DFT results

Task: estimate the DD-RSH-CAM result for C_Mg in MgZn₇Se₈ (F4̄3m) (an ordered alloy) (remark: a further charge may be stable).
Answer: highest stable charge state 2 e and lower end of the stable charge-state range 0.00 e

Q: What does r2SCAN+rVV10 on rev-vdW-DF2 geometries give for an ordered monolayer of the phosphonic acid C12H24F3O3P (R-PO(OH)2 → RPO3H* + H*, R = 12,12,12-trifluorododecyl, H* on a surface anion) on unmodified AlN (101̄0) surface (4.32 molecules per nm², 2 per cell) (remark: this kind of calculation missed its lab check; such changes were mostly too negative; protons moved, so the layer isn't quite the equation's product; the molecules pull a cation off the surface, and may etch it)?
A: The WF shift vs. uncoated substrate (flat-band vacuum-level step) is 0.68 eV.